First-principles data

Q: What does HSE06 give for GeSiO4 (C2, #5)?
A: The theoretical largest gap near E_F is 6.019 eV and the theoretical HOMO-LUMO energy gap ΔE_HL is 6.019 eV.

Q: What does PBEsol give for the B2NP(11-20) surface (P3m1, #156) (4.3 Å thin film) (remark: doubtful: the gap is so narrow that the bands may be crossed or inverted)?
A: The theoretical minimum direct band gap is 0.654 eV.